| crystal | system | functional | remark | uncorrected reaction energy for oxygen loss from the stoichiometric interface, referred to O2 at 0 K [eV per O removed] |
|---|---|---|---|---|
| ferroelectric Pca2_1 HfO2(001) film sandwiched between Ti-terminated TiN(111) electrodes under short-circuit conditions | 8 cation planes thick, rock-salt TiN strained to fit the film, abrupt single-domain model, polarization counted from cubic fluorite, with 1 O removed for each outermost cation at its top interface, polarized toward the top interface | LDA on r²SCAN+rVV10 geometries | not checked against measurements; an energy is sensitive to spin; includes any change in the interface's reconstruction | 5.76 |
| polar o-phase (Pca21) Hf0.5Zr0.5O2 (001) layer between two grounded Si-terminated CoSi2 (001) contacts | 8 cation planes thick, ordered alloy, fluorite-type CoSi2 strained to fit the film, abrupt single-domain model, polarization counted from cubic fluorite, with 1/2 O removed for each outermost cation at its top interface, polarized toward the top interface | RPBE on r²SCAN+rVV10 geometries | not checked against measurements; the electrode is strained by up to 5.1%; includes any change in the interface's reconstruction | 3.89 |